Simulation summary

r²SCAN gives Sn on N's site in Nb2N [P-31m] (the lowest of the inequivalent sites) a net Bader charge of tin of -1.02 e, an atomic magnetic moment of tin of 0 μB, a relaxation volume ΔV_rel of 25.4 Å^3, a shortest Sn-Nb interatomic distance of 2.55 Å and a shortest Sn-N interatomic distance of 3.17 Å. r²SCAN gives Sn on C's site in Ti3SiC2 [P63/mmc] a net Bader charge of tin of -0.79 e, an atomic magnetic moment of tin of 0 μB, a relaxation volume ΔV_rel of 22.1 Å^3, a shortest Sn-Ti interatomic distance of 2.41 Å and a shortest Sn-C interatomic distance of 3.11 Å. r²SCAN gives a substitutional tin impurity at the tantalum site (Sn_{Ta}) in hexagonal Ta5N6 [No. 193] (lowest-energy inequivalent site) a net Bader charge of tin of 2.28 e, an atomic magnetic moment of tin of 0 μB, a relaxation volume ΔV_rel of 3.8 Å^3 and a shortest Sn-N interatomic distance of 2.14 Å. r2SCAN on r2SCAN+rVV10 geometries gives a surface Sn atom (bonded to 5 O, and to O of the adsorbate; 1.9 Å below the adsorbate-free surface's top heavy atom) beside reacted MoO2Cl2 (turned into Cl2FMoO2 (with F from the slab, on F and Sn)) on fluorinated rutile SnO2(110), with 4.7 terminal F and 4.7 bridging F per nm² (coverage 0.78 per nm²) (remark: other products may be lower) a net Bader charge of the tin atom in the ground state of 2.58 e and a Bader charge of Sn with the core hole (hole charge included) of 2.89 e. r²SCAN predicts that Sn migration by the vacancy mechanism in RuSi [Pm-3m] (starting from Sn on Ru's site and a vacancy of Ru, whose lowest pair has Sn moved to Si's site) has a Bader charge of Sn in the lowest-energy configuration of 0.67 e, a Sn magnetic moment in the lowest-energy configuration of 0 μB, a ground-state relaxation volume of 8.0 Å^3, a closest Sn-Ru contact in the lowest-energy structure of 2.62 Å and a closest Sn-Si contact in the lowest-energy structure of 2.62 Å. r²SCAN predicts that Sn migration by the interstitial mechanism in Ti2CN [I41/amd] (an ordered alloy) has a Bader atomic charge of tin in the transition-state configuration of 1.23 e, a magnetic moment of Sn at the transition state of 0 μB, a transition-state relaxation volume of 32.5 Å^3, a shortest Sn-N interatomic distance at the saddle point of 1.95 Å, a shortest Sn-C interatomic distance at the saddle point of 1.98 Å and a shortest Sn-Ti interatomic distance at the saddle point of 2.31 Å. r²SCAN gives a single Sn impurity in OSG (SiCOH) with a CH3/Si ratio of 1 (charge state +1, averaged over the lowest-energy site in each cell) (remark: the glass is a bond-switching model) a Q_B(Sn) of 0.84 e and a total magnetization of 1 μB.